1. tetragonal PbFe2SnO6 (P4/mmm): PBE atomic volume 11.5 Å³ per atom
2. orthorhombic HgSnMgO3 (Pmm2), under an applied pressure of 12 GPa: SCAN computed band gap 0.00 eV
3. orthorhombic ordered Sn0.5Si0.5O2 (Cmmm), ε_[001] = +0.5%, uniaxial: GW (G₀W₀@PBE) computed band gap 3.65 eV
4. orthorhombic CdGeAs2 (cadmium germanium arsenide) (Aem2): r2SCAN formation enthalpy -0.12 eV per atom [experiment: CdGeAs2 (I-42d): formation enthalpy -64.8 kJ/mol]
5. As4P3Cl3 (Pc): PET-OMAD-S+D3(BJ) (machine-learned potential) formation enthalpy -0.10 eV per atom
6. tetragonal BaInP (I4_1md), under an applied pressure of 4.5 GPa: PBEsol volumetric change -9.002 %
7. tetragonal CrMn2GaN (P4/mmm): LDA atomic volume 10.2 Å³ per atom
8. tetragonal ordered Ti0.5Hf0.5C (P4/mmm): AM05 computed band gap 0.00 eV